Compound & Space group & System & Theory & Result \\
\hline
trigonal MgCd2Te3 & P3m1 & +2.4% [11-20] uniaxial strain, lateral dimensions fixed & PBEsol & direction-averaged hole mass mh (harmonic mean) 0.229 m_0; total energy per atom referenced to zero strain 3.335 meV atom⁻¹; stress along the uniaxial loading direction (positive for tension) 1.414 GPa \\
tetragonal MgSn5O6 & P4mm & +2.4% (001) biaxial strain, out-of-plane dimension fixed & PBE+D3(BJ) & direction-averaged hole mass mh (harmonic mean) 1.654 m_0; average in-plane stress (tensile positive) 3.940 GPa \\